DFT results

* FeCoB2 (iron cobalt boride) (space group Amm2), (010) face, thickness t = 5.7 Å: DFT (PBE) density of states N(E) averaged over approximately E_F ± 0.2 eV 0.865 states/eV per atom, spin polarization near the Fermi level -48.53 %, largest local magnetic moment (spin contribution) 2.083 μ_B